Computed values

Compound  System  Method  Remark  Result
gas-phase ligand exchange between NbI5 and SiCl4 to form NbClI4 and SiCl3I  -  PW6B95-D3(BJ)//ωB97X-D3(BJ)  not checked against measurements  reaction enthalpy at 298 K 14.6 kJ/mol
homogeneous gas reaction GeH4 + SiHCl → GeH3SiH2Cl (bond insertion)  -  r2SCAN-D4//ωB97X-D3(BJ)  -  reaction enthalpy at 298 K -216.1 kJ/mol
gas-phase oxidative addition Rh(MeCp) + GeH4 → RhH(GeH3)(MeCp)  -  PBE0-D3(BJ)//ωB97X-D3(BJ)  the same calculation in ωB97M-V missed its lab check on transition metals' reaction enthalpies; a species has a lower, rearranged form; a species has a lower isomer  reaction enthalpy at 298 K -175.6 kJ/mol
gas-phase ligand exchange between Al(C2H5)2Cl and Zn(C2H5)2 to form Al(C2H5)3 and Zn(C2H5)Cl  -  CCSD(T)//ωB97X-D3(BJ)  not checked against measurements  reaction enthalpy at 298 K 17.6 kJ/mol
the gas-phase protolysis MoO2F2 + (CH3)2NNH2 → MoO2(CH3N(CH3)NH)F + HF  -  ωB97M-V//ωB97X-D3(BJ)  this method missed its lab check on transition metals' reaction enthalpies  reaction enthalpy at 298 K 5.5 kJ/mol; Gibbs energy of reaction at 100 °C and 1 bar 19.3 kJ/mol; Gibbs energy of reaction at 200 °C and 1 bar 22.8 kJ/mol; Gibbs energy of reaction at 300 °C and 1 bar 26.1 kJ/mol; Gibbs energy of reaction at 400 °C and 1 bar 29.2 kJ/mol
gas-phase reaction Sn(N(CH3)2)4 + HI → Sn(N(CH3)2)3I + HN(CH3)2  -  r2SCAN-D4//ωB97X-D3(BJ)  -  reaction enthalpy at 298 K -124.2 kJ/mol
gas-phase oxidative addition Ir(EtCp) + GeH4 → IrH(EtCp)(GeH3)  -  r2SCAN-D4//ωB97X-D3(BJ)  the same calculation in ωB97M-V missed its lab check on transition metals' reaction enthalpies; strong spin-orbit coupling is left out  reaction enthalpy at 298 K -307.6 kJ/mol
the gas-phase oxidative addition NbCp(CO)3 + Si2H6 → Nb(SiH3)2Cp(CO)3  -  r2SCAN-D4//ωB97X-D3(BJ)  the same calculation in ωB97M-V missed its lab check on transition metals' reaction enthalpies  reaction enthalpy at 298 K -118.1 kJ/mol
the gas-phase abstraction Rh(EtCp)(cod) + CH3 → Rh(cyclo[CH2CH2CHCHCH2CHCHCH])(EtCp) + CH4  cod: 1,5-cyclooctadiene  r2SCAN-D4//ωB97X-D3(BJ)  the same calculation in ωB97M-V missed its lab check on transition metals' reaction enthalpies  reaction enthalpy at 298 K -68.7 kJ/mol
homogeneous gas reaction Si(CH3)4 + SiHCl → CH3SiHClSi(CH3)2CH3 (bond insertion)  -  PBE0-D3(BJ)//ωB97X-D3(BJ)  -  reaction enthalpy at 298 K -207.9 kJ/mol
the gas-phase protolysis RhCl3 + CH3CH2OH → Rh(CH3CH2O)Cl2 + HCl  -  PBE0-D3(BJ)//ωB97X-D3(BJ)  the same calculation in ωB97M-V missed its lab check on transition metals' reaction enthalpies; a ground state's spin is unsure  reaction enthalpy at 298 K 8.6 kJ/mol
gas-phase ligand exchange SiH2(CH3)(N(CH3)2) + BH3 → SiH3N(CH3)2 + BH2CH3  -  r2SCAN-D4//ωB97X-D3(BJ)  not checked against measurements  reaction enthalpy at 298 K -11.8 kJ/mol
gas-phase formation of Sc(NH2)2Br and HBr from Sc(NH2)Br2 and NH3 by protonolysis  -  ωB97M-V//ωB97X-D3(BJ)  this method missed its lab check on transition metals' reaction enthalpies  reaction enthalpy at 298 K 105.3 kJ/mol; Gibbs energy of reaction at 100 °C and 1 bar 104.3 kJ/mol; Gibbs energy of reaction at 200 °C and 1 bar 103.3 kJ/mol; Gibbs energy of reaction at 300 °C and 1 bar 102.1 kJ/mol; Gibbs energy of reaction at 400 °C and 1 bar 100.7 kJ/mol
gas-phase abstraction SiH(N(CH3)2)3 + CH3 → Si(N(CH3)2)3 + CH4  -  ωB97M-V//ωB97X-D3(BJ)  -  reaction enthalpy at 298 K -37.8 kJ/mol; Gibbs energy of reaction at 100 °C and 1 bar -41.6 kJ/mol; Gibbs energy of reaction at 200 °C and 1 bar -42.1 kJ/mol; Gibbs energy of reaction at 300 °C and 1 bar -42.3 kJ/mol; Gibbs energy of reaction at 400 °C and 1 bar -42.2 kJ/mol
the gas-phase protolysis CuI + (CH3)2NNH2 → Cu(CH3N(CH3)NH) + HI  -  PBE0-D3(BJ)//ωB97X-D3(BJ)  the same calculation in ωB97M-V missed its lab check on transition metals' reaction enthalpies  reaction enthalpy at 298 K 152.6 kJ/mol
gas-phase protolysis TaH2(NH2)Cp2 + NH3 → TaH(NH2)2Cp2 + H2  -  PW6B95-D3(BJ)//ωB97X-D3(BJ)  the same calculation in ωB97M-V missed its lab check on transition metals' reaction enthalpies  reaction enthalpy at 298 K 14.4 kJ/mol